Calculated properties

According to r2SCANh, orthorhombic Zn8ScIn8Al7O32 in Fmm2 has a net magnetic moment of 0.00 μB/atom.

At the r2SCAN level, rhombohedral Ca2Pd3Au in R-3m shows a net magnetic moment of 0.00 μB/atom.

According to r2SCAN, hexagonal Rh6Sn5B2 in P-62m has a net magnetic moment of 0.00 μB/atom.

At the HSEsol level, Mg8ZrSn7As16 in I-4 shows a net magnetic moment of 0.00 μB/atom.

At the r2SCAN level, cubic BaRu4Sb12 in Im-3 shows a net magnetic moment of 0.00 μB/atom.

According to r2SCAN, CaTa11Si24 in C2 has a net magnetic moment of 0.00 μB/atom.

According to r2SCAN+U, orthorhombic Ga7VMo8O32 in Fmm2 (remark: the magnetic order is undecided) has a net magnetic moment of 0.08 μB/atom.

At the r2SCAN level, hexagonal PrPd2In in P6_3/mmc (remark: 4f moments left out) shows a net magnetic moment of 0.00 μB/atom.

According to r2SCAN, YAl3N4 in Cm has a net magnetic moment of 0.00 μB/atom.

According to PBEsol, rhombohedral Pr2Ni3Ga in R-3m (remark: 4f moments left out) has a net magnetic moment of 0.00 μB/atom.

At the r2SCAN level, orthorhombic Zr3SnO8 in Cmmm shows a net magnetic moment of 0.00 μB/atom.

According to r2SCAN, inverse spinel MgIn2O4 in Imma has a net magnetic moment of 0.00 μB/atom.

According to rev-vdW-DF2, rhombohedral InSbTe3 in R3m has a net magnetic moment of 0.00 μB/atom.

At the r2SCAN level, monoclinic Hf5ZrON4 in Cm shows a net magnetic moment of 0.00 μB/atom.

According to r2SCAN+rVV10, Ti3Nb2Ge3 in P63/mcm has a net magnetic moment of 0.00 μB/atom.

According to r2SCAN, ZrGa2Al2C4 in P-3m1 has a net magnetic moment of 0.00 μB/atom.